Calculated properties

## Al₆C₃N₂ in R3̄m
PBE0 results
calculated largest spacing between adjacent energy levels near the Fermi level: 1.157 eV
calculated energy separation between the highest filled and lowest empty states: 1.157 eV